According to DFT-PBEsol, the C11b-MoSi2(110)/B1-TaN(111) (11 atomic planes, Ta-terminated)/C11b-MoSi2(110) stack (listed from the bottom up, matched at 3:7:3 surface cells, strained by up to 3.3%, each crystal's close-packed rows turned from the last one's by 19° then 19°) (remark: the same calculation in r2SCAN missed its lab check; an idealized interface; a lower structure may exist) has a W_adh of the upper MoSi2 on TaN of 4.93 J/m^2.
According to PBE0-D3(BJ), gaseous Ru(hfac)2(CO)2 (hfac: hexafluoroacetylacetonate) has a molecular dipole of 0.66 D, a HOMO energy of -7.80 eV, a calculated HOMO-LUMO gap of 4.73 eV, an E_ZPE of 405.6 kJ mol⁻¹ and a S°(298 K) of 782 J/(mol K).